DFT results

Compound  Space group  System  experiment  Theory  Remark  Result
MgPb2TeO6  Fm-3m  -  -  CHGNet 0.3.0 (machine-learned potential)  -  lowest zone-center optical phonon frequency (negative if imaginary) -163.1 cm^-1
NbWTe4  -  two-dimensional crystal  -  DFT-PBEsol  -  vacuum work function 5.0 eV
rhombohedral Hg2AsBr  R3m  -  -  PBE+D3(BJ)  -  V/N 32 A^3/atom
monoclinic Hg3Cd4SeTe6  Cm  -  -  PET-MAD-S 1.6 (machine-learned potential)  -  V/N 34 A^3/atom
monoclinic W3MoO12  Cm  +2.4% strain along [100], no Poisson relaxation  -  HSE06@PBE  -  calculated electronic band gap 3.0 eV
rhombohedral Bi2Te2S  R-3m  +1.6% equibiaxial strain in (0001)  unstrained Bi2Te2S (tetradymite, R-3m): a = 4.238, c = 29.589 Å, density 7550 kg/m³  PBE+D3(BJ)  -  unit-cell parameter a 4.310 Å; c-axis lattice parameter 28.76 Å; theoretical density 7.593 g/cc; average nearest-neighbor distance 3.021 Å; shortest center-to-vertex distance in the Bi coordination polyhedron 3.003 Å; longest center-to-vertex distance in the Bi coordination polyhedron 3.048 Å
trigonal SnSSe  P-3m1  -2.4% equibiaxial strain in (0001)  -  PBE+D3(BJ)  -  V/N 23 A^3/atom
monoclinic Ca3MnCr2O8  P21  -  -  PBE+U  -  largest atomic spin magnetic moment 3.230 μB
orthorhombic SnGeSi2O8  Cmm2  under uniaxial strain of -3% in the [100] direction  -  DFT-PBE  -  unit-cell parameter a 6.019 Å; unit-cell parameter b 6.327 Å; c-axis lattice parameter 5.876 Å; theoretical density 5.572 g/cc; average nearest-neighbor distance 1.822 Å; shortest center-to-vertex distance in the Si coordination polyhedron 1.771 Å
WReS4  -  two-dimensional crystal  -  DFT-PBEsol  -  average nearest-neighbor distance 2.381 Å; height difference Δz between the highest and lowest atoms 3.294 Å; unit-cell parameter a 3.096 Å; unit-cell parameter b 5.451 Å; mean bond length between the W site and its 6 nearest neighbours 2.410 Å
rhombohedral Cd2TiSnO6  R3  (0001)-plane biaxial strain: +2%, cell clamped out of plane  -  DFT-PBEsol  -  E(ε) − E(0) 11.62 meV atom⁻¹; average in-plane normal stress (+ tensile, − compressive) 7.547 GPa
trigonal Ga2SbI  P3m1  -  -  DFT-r2SCAN  doubtful: it includes the strain energy of another functional's geometry  formation energy per atom -0.1 eV atom⁻¹